Computed values

We ran LDA on Zr<sub>2</sub>Si<sub>3</sub>C<sub>3</sub>Sn<sub>2</sub> in R3m, #160 (on the lattice of Ti2Si3C3Sn2) and found that its nearest-neighbor distance averaged over all atoms is 2.117 Å and its mean first-shell distance at the Zr site is 2.941 Å.
When MoTiN in I4<sub>1</sub>md, #109 (+2.4% uniaxial strain along [100]) is calculated with PET-MAD-S 1.6 (machine-learned potential), the strain energy E<sub>s</sub> is 6.892 meV per atom and the tension-positive uniaxial stress is 7.602 GPa.
When AlMo<sub>2</sub> in Fm-3m, #225 is calculated with EAM (force field), the lowest Γ-point phonon frequency excluding acoustic modes (imaginary reported as negative) is 207.3 cm^-1.
We ran revPBE on ordered Sc<sub>0.5</sub>In<sub>0.5</sub>N in P4/mmm, #123 and found that its calculated VBM–CBM gap is 0.7 eV.
We ran GFN1-xTB (tight binding) on ordered Ta<sub>0.25</sub>Nb<sub>0.75</sub>S<sub>2</sub> in P2/m, #10 and found that its average DOS within approximately ±0.4 eV of the Fermi level is 0.888 states/eV per atom.
When zinc-blende Si<sub>0.5</sub>Ge<sub>0.5</sub> is calculated with LDA, the bulk modulus K is 86 GPa.
When hcp Zn (+1.5% biaxial strain in the (11-20) plane) is calculated with PBEsol, the lowest Γ-point phonon frequency excluding acoustic modes (imaginary reported as negative) is 69.98 cm^-1.
We ran PET-MAD-S 1.6 (machine-learned potential) on ordered Ge<sub>0.2</sub>Si<sub>0.8</sub>C in I-4m2, #119 and found that its polycrystalline shear modulus in the Voigt-Reuss-Hill approximation is 171.1 GPa, its Hill-averaged Young's modulus is 399.9 GPa, its c<sub>11</sub> is 463.5 GPa, its c<sub>12</sub> is 17.40 GPa, its c<sub>13</sub> is 124.8 GPa and its c<sub>33</sub> is 350.6 GPa.
When ordered Mg<sub>0.5</sub>Zn<sub>0.5</sub>Se in P3m1, #156 (P3m1 order with 50% unlike pairs) is calculated with PET-MAD-S 1.6+D3(BJ) (machine-learned potential), the V/N is 24 A^3/atom.
We ran PBE on CdRbF<sub>3</sub> in Pm-3m, #221 and found that its static relative permittivity is 16.
When ScGaO<sub>3</sub> in R3m, #160 is calculated with PBEsol, the static relative permittivity is 36.
We ran PBEsol on VNa<sub>2</sub>CS in P-6m2, #187 and found that its E<sub>form</sub> is 0.1 eV/atom.
We ran PBE on PbTiSrBaO<sub>6</sub> in Pmm2, #25 (+0.8% biaxial strain in the (001) plane) and found that its V/N is 15 A^3/atom.
When ZnSiN<sub>2</sub> in R3m, #160 is calculated with PBE+D3(BJ), the calculated lowest direct bandgap is 0.694 eV.
We ran AM05 on ordered PbZr<sub>0.5</sub>Ti<sub>0.5</sub>O<sub>3</sub> in I4mm, #107 and found that its calculated lowest direct bandgap is 2.645 eV.
We ran PBE on ordered CdS<sub>0.25</sub>Se<sub>0.5</sub>Te<sub>0.25</sub> in P3m1, #156 (-0.75% biaxial strain in the (0001) plane) and found that its V/N is 30 A^3/atom.
When Cu<sub>7</sub>AuO<sub>4</sub> in P2/m, #10 is calculated with r2SCAN+rVV10, the V/N is 13 A^3/atom.
We ran optB88-vdW on Pt6GeSi2 in P-62m (remark: doubtful: it includes the strain energy of another functional's geometry) and found that its E<sub>form</sub> is -0.4 eV/atom.
We ran optB88-vdW on Mo<sub>2</sub>BaAs<sub>2</sub> in I4/mmm, #139 (on the lattice of BaCr2As2) and found that its average DOS within approximately ±0.2 eV of the Fermi level is 0.696 states/eV per atom.
We ran PBE on AgW in Pmma, #51 and found that its E<sub>form</sub> is 0.7 eV/atom.
When CdAs<sub>2</sub>O<sub>6</sub> in P-31m, #162 (-0.75% biaxial strain in the (0001) plane) is calculated with PBEsol, the strain component in the direction normal to (0001) is 0.694 %.
When RuIrNi2Al4 in R-3m is calculated with SevenNet-0 (machine-learned potential), the bulk modulus K is 205 GPa.
We ran PET-OMat-S (machine-learned potential) on Cs<sub>3</sub>SbAsBr<sub>9</sub> in P3m1, #156 (remark: without LO-TO splitting) and found that its ω<sub>max</sub>(Γ) is 218 cm^-1.
We ran optB88-vdW on BiPtY in F-43m, #216 (+1% uniaxial strain along [111]) and found that its lowest Γ-point phonon frequency excluding acoustic modes (imaginary reported as negative) is 111.5 cm^-1.